Calculated properties

Q: What does DFT-PBEsol give for the band of the Si-O stretch of OH bonded to Si (the higher in wavenumber of 2 such; one mode per cell) at the reacting site before the step O-H* + HfCl4 → O-HfCl3* + HCl on fully OH-covered Si-face 4H-SiC(0001) surface (one OH on each surface Si) (slab model with a cell area of 1.0 nm²) (remark: an idealized termination)?
A: The harmonic vibrational wavenumber ν̃ is 912 1/cm.

Q: What does CCSD(T)//ωB97X-D3(BJ) give for gaseous Ge(NMe2)2 (name: bis(dimethylamido)germanium) (remark: not checked against measurements)?
A: The vertical ionisation energy (VIE) is 7.70 eV, the adiabatic ionisation energy is 7.43 eV, the adiabatic electron affinity (AEA) is 0.04 eV and the vertical detachment energy (VDE) of the anion is 0.45 eV.

Task: estimate the r2SCAN+rVV10 result for the reaction SiHCl3(g) → SiCl3* + H* (dissociative adsorption; SiCl3 goes to the Sn atom and H to the Ge atom) at the two atoms of one dimer (bare Ge and bare Sn) on H/Ge(001)-(2×1), H-covered everywhere but the reaction site (2.56 nm² simulation cell) (remark: not checked against measurements).
Answer: ΔE_ads before reaction (negative if bound) -0.44 eV and reaction energy ΔE, separated reactants → product -1.54 eV

Task: estimate the RPBE//rev-vdW-DF2 result for atomic hydrogen adsorbed on the Si-terminated (10-12) surface of NbSi2 with 3.9 preadsorbed chlorine atoms per nm² (periodic surface cell of 1.53 square nanometres) (remark: the same calculation in rev-vdW-DF2 missed its lab check on clean surfaces).
Answer: formation energy referenced to gas-phase H2 -0.16 eV and change in adsorbate binding energy from the clean surface (positive = weakened, negative = strengthened) 0.15 eV

Q: What does r2SCAN+rVV10 with PBEsol's Born charges and ε∞ give for Ruddlesden-Popper Sr4Ti3O10 with 4 Pb for Sr in 2 formula units (lowest arrangement found, stress-free, space group P1, the ideal Ruddlesden-Popper cell's axes a ≤ b, single domain at 0 K and fixed strain) (remark: this method missed its lab check; the cell is polar, so this may be a frozen ferroelectric's response; its symmetry isn't settled)?
A: The smallest eigenvalue of the static dielectric tensor is 38.4, the second-largest principal static dielectric constant is 91.1 and the largest eigenvalue of the static dielectric tensor is 130.

Q: What does rev-vdW-DF2 give for the band of the symmetric C-H stretch of CH3 bonded to Si (one mode per cell) at the reacting site after the step SiMe3(NMe2) → SiMe3* + NMe2* on uncovered (110) face of molybdenum (slab model with a cell area of 1.1 nm²) (remark: not checked against measurements; the product may have lower forms)?
A: The surface-normal component of the infrared intensity per cell is 12 km/mol.

Q: What does PBEsol ΔSCF on r2SCAN+rVV10 geometries give for a surface Al atom (bonded to 3 N, and to C of the adsorbate; 1.7 Å below the adsorbate-free surface's top heavy atom; one of 2 alike) beside intact adsorbed AlMe3 on AlN(0001), with three F for every four top Al atoms (coverage 1.00 per nm²) (remark: its lab check passed, but had no case like this; the slab has an unscreened polarization field; the slab's own field lowers the top's lines by roughly 0.55 eV against the substrate's; a bond of the surface opens)?
A: The E_B(Al 2p3/2) − E_B(substrate Al 2p3/2) is -0.14 eV.

Q: What does PBEsol on HSE06 geometries give for Ti on Hf's site in HfO2 (Pca21) (charge +2, spin 1, about C1 symmetry, nucleus: O with 2 Hf at 2.17 to 2.28 Å, 1 Ti at 2.25 Å and 1 O at 2.49 Å, with the most spin) (remark: a lower, rearranged state exists; the electron may be partly the host's own)?
A: The a_iso(¹⁷O) is -11.6 MHz, the axial component of the ¹⁷O hyperfine tensor, (A∥ − A_iso)/2 is -42.1 MHz, the C_Q(¹⁷O) is -8.05 MHz and the Voronoi spin population of the atom is 0.583 electrons.

Q: What does r2SCAN+rVV10 give for surface-hydroxylated bixbyite Y2O3(111) (3.1 × 10¹⁴ bridging OH/cm²) after HCl uptake of 4.1 × 10¹⁴ cm⁻² (in-plane supercell area: 1.94 nm2) (remark: a rebuilt layer, which a real surface needn't reach)?
A: The mean Bader charge per added hydrogen atom bonded to 1 O is 0.59 e and the d(H-O), mean for added H bonded to 1 O is 0.970 Å.

Q: What does harmonic transition-state theory on r2SCAN+rVV10//rev-vdW-DF2 give for the surface reaction Al(N(CH3)2)3* -> Al(N(CH3)2)2* + N(CH3)2* on Al3Sc(111) terminated by both Al and Sc, precovered with 5.4 I per nm² (periodic surface cell of 2.03 square nanometres) (remark: the same calculation in rev-vdW-DF2 missed its lab check on clean surfaces' barriers; the surface itself rearranges; may be too fast, as any rise to the separated fragments isn't counted)?
A: The log10 k_fwd (s⁻¹) at 200 °C is 3.9, the log10 k_fwd (s⁻¹) at 300 °C is 5.8 and the log10 k_fwd (s⁻¹) at 400 °C is 7.2.

Q: What does DFT-r2SCAN give for an O atom (bonded to 1 In and 2 Ga; 3.71 Å from the defect) at interstitial H (charge -1; as a hydroxyl; nearest metals Ga at 2.5 Å, Zn at 2.7 Å, In at 2.7 Å, Ga at 3.0 Å and In at 3.0 Å) in a-In–Ga–Zn–O with cation ratio In:Ga:Zn = 1:4:1 (remark: such values missed their lab check; a learned potential made the glass; it may ionize in a larger cell; metals trap two of the electrons, and in HSE06 such forms are almost never as stable as charge +1; includes a lasting rearrangement of the glass)?
A: The ¹⁷O quadrupolar coupling constant C_Q is 5.26 MHz and the EFG tensor asymmetry is 0.75.

Task: estimate the ωB97X-D3(BJ) result for the gas-phase ligand exchange Ru(Me-amd)2(CO)2 + BCl3 → Ru(Me-amd)Cl(CO)2 + BCl2N(C(CH3)(NCH3))(CH3) (Me-amd: N,N'-dimethylacetamidinate).
Answer: B-N bond length in the second product (bond formed by the reaction) 1.57 Å, B–N Mayer bond order in the second product (new bond) 1.65 and net charge on B in the second product from Hirshfeld population analysis 0.12 e